DFT results

With PBE, we obtain for Ni (I4/mmm) (under +1.5% of biaxial strain in the (001) plane) a N(E) within ~0.4 eV of EF of 1.554 states/eV per atom, a spin polarisation in the vicinity of the Fermi level of -69.40 % and a max. atomic spin moment ms of 0.661 Bohr magnetons. Experimentally, unstrained Ni (fcc, Fm-3m) has an ordered moment of 0.6 μB (for Ni, 0 K, neutron diffraction).
With PBEsol, we obtain for PbSi4CGe4 (Imm2) (remark: doubtful) a N(E) within ~0.4 eV of EF of 0.152 states/eV per atom.
With PBE+D3(BJ), we obtain for a neutral Nb-site vacancy (site 1 of 3) in Nb2S3Se (No. 187) (36-atom cell) (remark: doubtful) a N(E) within ~0.4 eV of EF of 0.697 states/eV per atom.
With LDA, we obtain for L12 Pt3Ni (remark: not the ground state) a N(E) within ~0.4 eV of EF of 1.527 states/eV per atom, a spin polarisation in the vicinity of the Fermi level of -27.63 % and a max. atomic spin moment ms of 0.643 Bohr magnetons.
With PBEsol, we obtain for NiPtCoMn (No. 74) a N(E) within ~0.4 eV of EF of 1.205 states/eV per atom, a spin polarisation in the vicinity of the Fermi level of 11.50 % and a max. atomic spin moment ms of 2.897 Bohr magnetons.
With r2SCAN, we obtain for Cu substituting for Ni in Co2NiSi6 (I4/mmm) (1 in 5) a N(E) within ~0.4 eV of EF of 0.202 states/eV per atom.
Calculations on a neutral interstitial H atom in TaSiC2 (No. 160) (28-atom cell) with PBE yield a N(E) within ~0.4 eV of EF of 0.310 states/eV per atom.
Calculations on an In-on-Zn substitution (7-fold site) in Zn4HfSrSb4 (No. 10) (25% In) with PBE yield a N(E) within ~0.4 eV of EF of 0.386 states/eV per atom.
Calculations on a Co-on-Fe substitution in FeLiO2 (No. 141) (1 in 8) with PBEsol yield a N(E) within ~0.4 eV of EF of 0.561 states/eV per atom, a spin polarisation in the vicinity of the Fermi level of -50.45 %, a total magnetic moment per cell of 22.02 Bohr magnetons and a max. atomic spin moment ms of 3.578 Bohr magnetons.
Calculations on a Sb-on-Sn substitution (site 2 of 4) in Sn4SiGe5 (No. 44) (25% Sb) with PBE+D3(BJ) yield a N(E) within ~0.4 eV of EF of 0.254 states/eV per atom.
Calculations on a neutral Si-on-Pd antisite (site 2 of 3) in PtPd5Si3 (Cm) (27-atom cell) with RPBE yield a N(E) within ~0.4 eV of EF of 0.240 states/eV per atom.
Calculations on Mo3W (No. 166) with PBE yield a N(E) within ~0.4 eV of EF of 0.597 states/eV per atom.
With r2SCAN+rVV10, we obtain for PtTe2 (No. 12) a N(E) within ~0.4 eV of EF of 0.354 states/eV per atom.
With PBE, we obtain for Si4GeC3 (P-43m) (remark: doubtful) a N(E) within ~0.4 eV of EF of 0.112 states/eV per atom.
With PBE, we obtain for Ga2In2PSb3 (No. 25) a N(E) within ~0.4 eV of EF of 0.069 states/eV per atom.
With PBEsol, we obtain for Ir3PtGe2Si2 (No. 6) a N(E) within ~0.4 eV of EF of 0.285 states/eV per atom.
Calculations on a neutral Mo-site vacancy in NbMoS4 (No. 187) (24-atom cell) with GFN1-xTB (tight binding) yield a N(E) within ~0.4 eV of EF of 0.789 states/eV per atom.
Calculations on a Cl-on-Se substitution (next to 3 Nb) in WNbSe4 (No. 187) (1 in 16) with rVV10 yield a N(E) within ~0.4 eV of EF of 0.315 states/eV per atom.
With PBEsol, we obtain for PtPd3Ge2Si2 (No. 6) a N(E) within ~0.4 eV of EF of 0.271 states/eV per atom and an enthalpy of mixing ΔH_mix from the Pmn21 end members Pd2GeSi and Pt2GeSi of -9.221 meV atom⁻¹.
Calculations on a neutral Au-on-Cu antisite in CuAuSn (I4/mmm) (30-atom cell) with LDA yield a N(E) within ~0.4 eV of EF of 0.293 states/eV per atom.
Calculations on a Si-on-Ga substitution in Ga2Ta3 (No. 127) (25% Si) with PBE+SOC yield a N(E) within ~0.4 eV of EF of 0.310 states/eV per atom.
With PBE, we obtain for K3NaCu4Mo4N8 (I-4m2) a N(E) within ~0.4 eV of EF of 0.565 states/eV per atom.
With optB86b-vdW, we obtain for a neutral S interstitial in TaNb3S4Se4 (P3m1) (36-atom cell) a N(E) within ~0.4 eV of EF of 0.596 states/eV per atom.
Calculations on an Au-on-Zn substitution in ZnPdSrSi2 (No. 119) (1 in 5) with revPBE yield a N(E) within ~0.4 eV of EF of 0.345 states/eV per atom.
With LDA, we obtain for a neutral W-site vacancy in VWS4 (No. 187) (24-atom cell) a N(E) within ~0.4 eV of EF of 0.706 states/eV per atom, a total magnetic moment per cell of 0.003 Bohr magnetons and a max. atomic spin moment ms of 0.001 Bohr magnetons.
With PBE, we obtain for Ru substituting for Ir in IrCuAl4 (I422) (1 in 4) a N(E) within ~0.4 eV of EF of 0.427 states/eV per atom.
Calculations on a neutral Ni-site vacancy in NiSi (No. 59) (32-atom cell) with r2SCAN yield a N(E) within ~0.4 eV of EF of 0.282 states/eV per atom.
Calculations on a neutral C interstitial in NbMoAlC (P-6m2) (32-atom cell) with RPBE yield a N(E) within ~0.4 eV of EF of 0.470 states/eV per atom.
Calculations on a neutral Al-site vacancy (next to 10 Al and 2 Ni) in Al5Ni2 (No. 12) (28-atom cell) with PBEsol yield a N(E) within ~0.4 eV of EF of 0.366 states/eV per atom.
Calculations on a Hf-on-W substitution in MoWGe2Si2 (No. 38) (16.7% Hf) with r2SCAN+SOC yield a N(E) within ~0.4 eV of EF of 0.219 states/eV per atom.
With LDA, we obtain for a neutral C vacancy in Si5C (Imm2) (30-atom cell) (remark: doubtful: the average over energy may be far from the value at the Fermi level itself, and can even change the other way) a N(E) within ~0.4 eV of EF of 0.131 states/eV per atom.
With PBE+D3(BJ), we obtain for NbScS2Se2 (No. 156) (remark: doubtful) a N(E) within ~0.4 eV of EF of 0.736 states/eV per atom.